tetragonal WRh intermetallic in P4/nmm, tetragonal
functional: PET-OMAD-S (machine-learned potential)
elastic stiffness coefficient c44: 123.2 GPa
isotropic Poisson ratio (VRH): 0.365
vL (polycrystal): 4.976 km s⁻¹
polycrystalline shear wave velocity: 2.292 km s⁻¹
Debye temperature from elastic constants: 314.4 K

tetragonal strontium nickel germanide SrNiGe3 in I4mm, tetragonal
functional: PET-OMat-S (machine-learned potential)
elastic stiffness coefficient c44: 40.11 GPa
isotropic Poisson ratio (VRH): 0.292
vL (polycrystal): 4.385 km s⁻¹
polycrystalline shear wave velocity: 2.378 km s⁻¹
Debye temperature from elastic constants: 293.6 K

rhombohedral cadmium manganese telluride Cd2Mn5Te7 in R3m, rhombohedral
functional: MACE-MPA-0 (machine-learned potential)
remark: not the ground state
elastic stiffness coefficient c44: 10.66 GPa
isotropic Poisson ratio (VRH): 0.355
vL (polycrystal): 3.421 km s⁻¹
polycrystalline shear wave velocity: 1.624 km s⁻¹
Debye temperature from elastic constants: 167.7 K

rhombohedral MgHg3SeTe3 in R3m, rhombohedral
functional: GGA-PBEsol
elastic stiffness coefficient c44: 10.76 GPa
isotropic Poisson ratio (VRH): 0.363
vL (polycrystal): 2.917 km s⁻¹
polycrystalline shear wave velocity: 1.354 km s⁻¹
Debye temperature from elastic constants: 141.9 K

rhombohedral tantalum vanadium carbide TaV5C3 in R3, rhombohedral
functional: PET-MAD-S 1.6 (machine-learned potential)
elastic stiffness coefficient c44: 68.48 GPa
isotropic Poisson ratio (VRH): 0.272
vL (polycrystal): 6.932 km s⁻¹
polycrystalline shear wave velocity: 3.881 km s⁻¹
Debye temperature from elastic constants: 572.7 K

tetragonal barium lanthanum hafnium oxide BaLaHf2O5 in P4/mmm, tetragonal
functional: MACE-MPA-0 (machine-learned potential)
elastic stiffness coefficient c44: 60.84 GPa
isotropic Poisson ratio (VRH): 0.301
vL (polycrystal): 5.464 km s⁻¹
polycrystalline shear wave velocity: 2.917 km s⁻¹
Debye temperature from elastic constants: 391.0 K

rhombohedral In3Al2As3Bi2 in R3m, rhombohedral
functional: GGA-PBEsol
elastic stiffness coefficient c44: 19.57 GPa
isotropic Poisson ratio (VRH): 0.295
vL (polycrystal): 3.717 km s⁻¹
polycrystalline shear wave velocity: 2.004 km s⁻¹
Debye temperature from elastic constants: 215.3 K

tetragonal ordered Cd0.5Hg0.5Te in I-42d, tetragonal
functional: PET-OMAD-S (machine-learned potential)
elastic stiffness coefficient c44: 17.10 GPa
isotropic Poisson ratio (VRH): 0.370
vL (polycrystal): 2.808 km s⁻¹
polycrystalline shear wave velocity: 1.276 km s⁻¹
Debye temperature from elastic constants: 131.6 K

tetragonal magnesium lithium tin sulfide MgLi2SnS4 in I-42m, tetragonal
functional: GGA-PBEsol
elastic stiffness coefficient c44: 20.95 GPa
maximum phonon frequency at Γ (simulation cell): 378.2 cm⁻¹
isotropic Poisson ratio (VRH): 0.327
vL (polycrystal): 4.756 km s⁻¹
polycrystalline shear wave velocity: 2.413 km s⁻¹
Debye temperature from elastic constants: 288.5 K

rhombohedral ordered TiS1.75Te0.25 in R3m, rhombohedral
functional: PET-MAD-S 1.6 (machine-learned potential)
elastic stiffness coefficient c44: 29.01 GPa
isotropic Poisson ratio (VRH): 0.275
vL (polycrystal): 4.783 km s⁻¹
polycrystalline shear wave velocity: 2.664 km s⁻¹
Debye temperature from elastic constants: 321.8 K

rhombohedral BAlN2 in R3m, rhombohedral
functional: PET-OMAD-S (machine-learned potential)
elastic stiffness coefficient c44: 116.7 GPa
isotropic Poisson ratio (VRH): 0.252
empirically estimated Vickers hardness: 22.71 GPa
vL (polycrystal): 11.64 km s⁻¹
polycrystalline shear wave velocity: 6.701 km s⁻¹
Debye temperature from elastic constants: 1101 K

rhombohedral FeAsF6 in R-3, rhombohedral
functional: GGA-PBEsol
remark: not the ground state
elastic stiffness coefficient c44: 36.85 GPa
largest single-site spin moment (m_max): 4.007 Bohr magnetons
isotropic Poisson ratio (VRH): 0.002
vL (polycrystal): 3.705 km s⁻¹
polycrystalline shear wave velocity: 2.617 km s⁻¹
Debye temperature from elastic constants: 350.4 K

Ga5P2As2Sb in R3m
functional: GGA-PBEsol
elastic stiffness coefficient c44: 37.00 GPa
isotropic Poisson ratio (VRH): 0.255
empirically estimated Vickers hardness: 6.090 GPa
vL (polycrystal): 4.961 km s⁻¹
polycrystalline shear wave velocity: 2.844 km s⁻¹
Debye temperature from elastic constants: 332.1 K

RhNiCu6 in P4/mmm
functional: PET-OMat-S (machine-learned potential)
elastic stiffness coefficient c44: 89.68 GPa
isotropic Poisson ratio (VRH): 0.359

hexagonal rubidium yttrium thallium sulfide RbY2TlS4 in P-6m2, hexagonal
functional: PET-OMat-S (machine-learned potential)
elastic stiffness coefficient c44: 20.60 GPa
isotropic Poisson ratio (VRH): 0.263
vL (polycrystal): 4.065 km s⁻¹
polycrystalline shear wave velocity: 2.305 km s⁻¹
Debye temperature from elastic constants: 254.2 K

hexagonal Ti2NAs in P63/mmc, hexagonal
functional: PET-OMat-S (machine-learned potential)
elastic stiffness coefficient c44: 138.9 GPa
isotropic Poisson ratio (VRH): 0.266
vL (polycrystal): 7.244 km s⁻¹
polycrystalline shear wave velocity: 4.089 km s⁻¹
Debye temperature from elastic constants: 576.1 K

tetragonal MoPt2Ag intermetallic in P4/mmm, tetragonal
functional: SevenNet-l3i5 (machine-learned potential)
elastic stiffness coefficient c44: 38.24 GPa
isotropic Poisson ratio (VRH): 0.370
vL (polycrystal): 4.032 km s⁻¹
polycrystalline shear wave velocity: 1.829 km s⁻¹
Debye temperature from elastic constants: 242.3 K

tetragonal beryllium tin antimonide BeSnSb2 in I-42d, tetragonal
functional: GGA-PBEsol
elastic stiffness coefficient c44: 37.73 GPa
isotropic Poisson ratio (VRH): 0.252
vL (polycrystal): 4.081 km s⁻¹
polycrystalline shear wave velocity: 2.350 km s⁻¹
Debye temperature from elastic constants: 256.9 K

trigonal lead magnesium tin sulfide PbMgSnS3 in P3m1, trigonal
functional: GGA-PBEsol
elastic stiffness coefficient c44: 45.43 GPa
isotropic Poisson ratio (VRH): 0.286
vL (polycrystal): 4.434 km s⁻¹
polycrystalline shear wave velocity: 2.427 km s⁻¹
Debye temperature from elastic constants: 285.9 K

tetragonal beryllium mercury tin arsenide BeHgSn2As4 in I-4, tetragonal
functional: PET-OMat-S+D3(BJ) (machine-learned potential)
elastic stiffness coefficient c44: 37.14 GPa
isotropic Poisson ratio (VRH): 0.301
vL (polycrystal): 3.965 km s⁻¹
polycrystalline shear wave velocity: 2.115 km s⁻¹
Debye temperature from elastic constants: 240.6 K

Na2Cd2F4BrCl in I4mm
functional: SevenNet-0 (machine-learned potential)
elastic stiffness coefficient c44: 0.63 GPa
isotropic Poisson ratio (VRH): 0.413
vL (polycrystal): 2.876 km s⁻¹
polycrystalline shear wave velocity: 1.107 km s⁻¹
Debye temperature from elastic constants: 135.2 K

hexagonal potassium beryllium arsenide KBeAs in P-6m2, hexagonal
functional: MACE-MPA-0 (machine-learned potential)
elastic stiffness coefficient c44: 16.49 GPa
isotropic Poisson ratio (VRH): 0.230
vL (polycrystal): 5.233 km s⁻¹
polycrystalline shear wave velocity: 3.100 km s⁻¹
Debye temperature from elastic constants: 357.0 K

tetragonal beryllium cadmium tin phosphide BeCdSn2P4 in I-4, tetragonal
functional: PET-OMat-S (machine-learned potential)
elastic stiffness coefficient c44: 48.53 GPa
isotropic Poisson ratio (VRH): 0.257
vL (polycrystal): 5.122 km s⁻¹
polycrystalline shear wave velocity: 2.931 km s⁻¹
Debye temperature from elastic constants: 341.0 K

Cd3HgMn2Te6 in P3m1
functional: SevenNet-0+D3(BJ) (machine-learned potential)
remark: not the ground state
elastic stiffness coefficient c44: 6.64 GPa
isotropic Poisson ratio (VRH): 0.423
vL (polycrystal): 2.817 km s⁻¹
polycrystalline shear wave velocity: 1.032 km s⁻¹
Debye temperature from elastic constants: 108.4 K